Calculated properties

EuYCuSeS2 (space group Cmcm); r2SCAN; europium 5d occupation number per atom: 1.4; europium 4f occupation number per atom: 6.9; occupied Eu 4f band centre relative to the VBM: -0.10 eV; yttrium 4d occupation number per atom: 1.9; copper 3d occupation number per atom: 9.7; occupied Cu 3d band centre relative to the VBM: -3.18 eV
MgInGa (space group P-62m); r2SCAN; indium 5s occupation number per atom: 1.3; barycentre of the filled part of the In 5s band referenced to the Fermi energy: -4.94 eV; indium 5p occupation number per atom: 2.0; barycentre of the filled part of the In 5p band referenced to the Fermi energy: -3.47 eV; gallium 4s occupation number per atom: 1.4; barycentre of the filled part of the Ga 4s band referenced to the Fermi energy: -6.08 eV
Ba4Nb2WO12 (space group R3m); r2SCAN; barium 5p occupation number per atom: 5.9; occupied Ba 5p band centre relative to the VBM: -10.24 eV; niobium 4d occupation number per atom: 2.6; occupied Nb 4d band centre relative to the VBM: -3.10 eV; tungsten 5d occupation number per atom: 3.1; occupied W 5d band centre relative to the VBM: -4.01 eV
CaCdInCl5 (space group C2/c); r2SCAN+rVV10; cadmium 4d occupation number per atom: 10; occupied Cd 4d band centre relative to the VBM: -7.78 eV; indium 5s occupation number per atom: 2.0; occupied In 5s band centre relative to the VBM: -1.77 eV; indium 5p occupation number per atom: 0.7; chlorine 3p occupation number per atom: 5.7
La2InSbO7 (space group Imma); r2SCAN; oxygen 2p occupation number per atom: 4.9; occupied O 2p band centre relative to the VBM: -2.15 eV
Cs2EuSnCl6 (space group Fm-3m); r2SCAN+rVV10; tin 5s occupation number per atom: 1.8; occupied Sn 5s band centre relative to the VBM: -6.94 eV; tin 5p occupation number per atom: 1.1; occupied Sn 5p band centre relative to the VBM: -6.46 eV; chlorine 3p occupation number per atom: 5.5; occupied Cl 3p band centre relative to the VBM: -5.30 eV
C15H9BrClF4IO3 (space group P-1); r2SCAN+rVV10; carbon 2p occupation number per atom: 2.6; occupied C 2p band centre relative to the VBM: -5.04 eV; hydrogen 1s occupation number per atom: 0.7; occupied H 1s band centre relative to the VBM: -5.81 eV; oxygen 2p occupation number per atom: 4.5; occupied O 2p band centre relative to the VBM: -4.49 eV
trisilver arsenate (space group R3c); r2SCAN; oxygen 2p occupation number per atom: 5.0; occupied O 2p band centre relative to the VBM: -4.00 eV
NbP2O7 (space group Pca21); r2SCAN; niobium 4d occupation number per atom: 2.7; occupied Nb 4d band centre relative to the VBM: -5.71 eV; phosphorus 3p occupation number per atom: 0.9; occupied P 3p band centre relative to the VBM: -8.51 eV; oxygen 2p occupation number per atom: 4.8; occupied O 2p band centre relative to the VBM: -6.34 eV
CaTiPt2Ga2 (space group P-3m1); r2SCAN; gallium 4p occupation number per atom: 2.6; barycentre of the filled part of the Ga 4p band referenced to the Fermi energy: -2.88 eV
Eu3Ag2 (space group P4/mbm); r2SCAN; europium 5d occupation number per atom: 1.5; barycentre of the filled part of the Eu 5d band referenced to the Fermi energy: -1.71 eV; europium 4f occupation number per atom: 6.9; barycentre of the filled part of the Eu 4f band referenced to the Fermi energy: -0.60 eV; silver 4d occupation number per atom: 9.8; barycentre of the filled part of the Ag 4d band referenced to the Fermi energy: -5.17 eV
Ca3ScAl8 (space group R3m); r2SCAN; scandium 3d occupation number per atom: 1.9; barycentre of the filled part of the Sc 3d band referenced to the Fermi energy: -1.39 eV; aluminum 3p occupation number per atom: 2.5; barycentre of the filled part of the Al 3p band referenced to the Fermi energy: -2.97 eV
Fr2PaBr6 (space group Fm-3m); r2SCAN+rVV10; protactinium 6d occupation number per atom: 2.3; protactinium 5f occupation number per atom: 1.9; occupied Pa 5f band centre relative to the VBM: -1.34 eV; bromine 4p occupation number per atom: 5.4; occupied Br 4p band centre relative to the VBM: -3.43 eV
Ba9La3Mg5Nb7O36 (space group Pmm2); r2SCAN; barium 5p occupation number per atom: 5.9; occupied Ba 5p band centre relative to the VBM: -10.35 eV; lanthanum 5d occupation number per atom: 1.1; occupied La 5d band centre relative to the VBM: -2.42 eV; lanthanum 4f occupation number per atom: 0.2; occupied La 4f band centre relative to the VBM: -1.51 eV
Au6GaSi (space group P-1); r2SCAN; gold 5d occupation number per atom: 9.7; barycentre of the filled part of the Au 5d band referenced to the Fermi energy: -4.83 eV; gallium 4s occupation number per atom: 1.5; barycentre of the filled part of the Ga 4s band referenced to the Fermi energy: -6.53 eV; gallium 4p occupation number per atom: 2.3; barycentre of the filled part of the Ga 4p band referenced to the Fermi energy: -4.23 eV
La8As4PSe3 (space group R-3m); r2SCAN+rVV10; lanthanum 5d occupation number per atom: 2.0; lanthanum 4f occupation number per atom: 0.2; barycentre of the filled part of the La 4f band referenced to the Fermi energy: -2.29 eV; arsenic 4s occupation number per atom: 1.5; barycentre of the filled part of the As 4s band referenced to the Fermi energy: -10.48 eV; arsenic 4p occupation number per atom: 3.8